Calculated properties

MS2 run on Ni₃Pb₂ (R-3m) finished: N(E) within ~0.2 eV of EF = 0.715 states/eV per atom